Computed values

ScSiS3 [R-3, No. 148], no spin
functional: DFT-PBE
volume: 24.7 Å³/atom

MnUF6 [R-3, No. 148]
functional: DFT-r2SCAN
volume: 18.4 Å³/atom